First-principles data

OFR2 predicts that tetragonal CrCoAl (I4mm) has a density of states within about 0.4 eV of the Fermi energy of 0.928 states/eV per atom. DFT-r2SCAN gives hexagonal NbTaGa (P6_3/mmc) a volumetric mass density of 11.30 g cm⁻³, a mean nearest-neighbor separation of 2.689 Å, an a-axis lattice constant of 4.632 Å, a lattice parameter c of 5.436 Å and a mean nearest-neighbour (NN) distance of gallium for a coordination number of 11 of 2.860 Å. SevenNet-0 (machine-learned potential) predicts that orthorhombic NbVCrAl (Ama2) has a V/N of 14.7 Å3/atom. In the lab, CdTe (F-43m) shows a band gap of 1.56 eV (bulk). DFT (LDA) gives rock-salt CdTe (Fm-3m) a calculated band gap Eg of 0.00 eV. DFT-PBEsol predicts that monoclinic ordered InSb0.25As0.5P0.25 (Pm) (periodic 2/2 multilayer) has a V/N of 29.0 Å3/atom. Measurements on LaNi (Cmcm) find a band gap of 0 eV (a metal, no gap). sX-LDA gives hexagonal LaNi (P6_3/mmc) a calculated band gap Eg of 0.00 eV. DFT-HSE06 gives cubic LaAu4Ag (F-43m) a calculated band gap Eg of 0.00 eV. DFT-HSE06 gives orthorhombic Zr2NbVC2N2 (Pmm2) (periodic 1/1 multilayer) a V/N of 11.0 Å3/atom. PET-OMat-S (machine-learned potential) predicts that monoclinic Cd2C3 (C2/m) (remark: doubtful) has a shear modulus (VRH average) of 24.38 GPa, a polycrystalline Young's modulus (Hill) of 66.09 GPa, a frequency of the highest optical mode at Γ in the computed cell of 1692 cm^-1, a Hill-averaged Poisson ratio of 0.355, a speed of sound (longitudinal, polycrystalline) of 4.421 km s⁻¹ and a polycrystalline transverse sound velocity of 2.095 km s⁻¹. DFT (LDA) predicts that tetragonal ordered Ta2Mo0.5W0.5Fe (P4/mmm) (periodic 2/2 multilayer) has a formation energy per atom of -0.16 eV/atom. DFT-PBEsol gives tetragonal MgCu2SnSe4 (P-42m) a V/N of 23.6 Å3/atom. DFT (LDA) predicts that tetragonal NbWFe2Co8 (P-4m2) (periodic 1/1 multilayer) (remark: doubtful: it includes the strain energy of another functional's geometry) has a formation energy per atom of -0.05 eV/atom. DFT-PBEsol predicts that tetragonal ordered InAs0.5P0.5 (P4/mmm) (periodic 3/3 multilayer) has a B0 of 78 GPa. LAK gives In2GaAlSb2As2 (Cm) (2 + 2 superlattice) a reciprocal of the direction-averaged inverse hole effective mass of 0.124 m_e. DFT-PBEsol predicts that cubic TaCo (Pm-3m) (remark: not the ground state) has a total magnetic moment per atom of 0.79 Bohr magnetons per atom. PET-OMat-S (machine-learned potential) predicts that orthorhombic Zr4Co4NiPd (Pmmm) (periodic 1/1 multilayer) has a V/N of 15.6 Å3/atom. DFT-r2SCAN gives rhombohedral GaBiAl2O6 (R3) (periodic 1/1 multilayer) a formation energy per atom of -2.41 eV/atom. HSEsol+SOC gives orthorhombic LuGe (Cmcm) a density of states within about 0.4 eV of the Fermi energy of 0.347 states/eV per atom. PBEsol+DMFT gives HfTiFe8Zn2 (P-4m2) (1 + 1 superlattice) a maximum PM-phase persistent d-shell moment of 0.976 Bohr magnetons, a largest equal-time local magnetic moment of any d shell of 1.979 Bohr magnetons and a mass enhancement m*/m of 2.368. DFT-PBEsol predicts that Y2Hf4C3N3 (P2/m) (1 + 1 superlattice) has a formation energy per atom of -1.43 eV/atom. DFT-r2SCAN gives cubic Hf3Si (Pm-3n) a volumetric mass density of 12.12 g cm⁻³, a mean nearest-neighbor separation of 2.762 Å, an a-axis lattice constant of 5.365 Å and a mean nearest-neighbour (NN) distance of hafnium for a coordination number of 14 of 3.117 Å. DFT-r2SCAN gives tetragonal V5Cu (P4/mmm) a V/N of 13.0 Å3/atom. Experiment gives WS2 (P63/mmc) a formation enthalpy of -62 kcal/mol (298 K). RPA@r2SCAN predicts that WS2 (R-3m) has a formation energy per atom of -0.66 eV/atom. DFT-PBEsol gives MgAu2Al (P63/mmc) a formation energy per atom of -0.54 eV/atom.